compound; symmetry; method; result
In3AlGa2Zn3O12; Cm; DFT (PBE); "mean bond length at the Ga site for 5-fold coordination 1.967 Å; mean bond length at the Al site for 5-fold coordination 1.887 Å"
ScGa2PO7; Cm; DFT-LDA; "mean bond length at the Ga site for 5-fold coordination 1.938 Å; mean bond length at the Sc site for 5-fold coordination 2.032 Å"